Calculated properties

Nb$_2$Mo$_3$ [R$\bar{3}$m], (11$\bar{2}$0)-oriented surface, 9.0-Å-thick slab
functional: HSE
remark: doubtful: it includes the strain energy of another functional's geometry
E$_{surf}$: 2.9 J/m2